Computed values

Compound; Case; Method; Remark; Result
Y-substituted InP (F-43m, In-site dopant fraction 6.25%, dopant concentration 1.2×10²¹ cm⁻³); periodically arranged neutral impurities, cell dimensions from r2SCAN+rVV10 for the undoped crystal, no spin-orbit interaction; TASK on r2SCAN geometries; not checked against measurements; "mean energy of the lowest Y d level in the conduction band (above the valence band edge) 3.09 eV; bottom of the lowest Y d level in the conduction band (above the valence band edge) 2.70 eV; top of the lowest Y d level in the conduction band (above the valence band edge) 3.44 eV; filling of the lowest Y d level in the conduction band 0.0 %; share on Y of the lowest Y d level in the conduction band 35 %"
the 180° domain wall on (010) in polar orthorhombic (Pca21) HfO2; with the tetragonal pattern reversed and the polar layers in register, which is locally Pbca, at +2% biaxial strain across the polar axis; HSE06 on r2SCAN+rVV10 geometries; not checked against measurements; wall energy 33.8 mJ/m²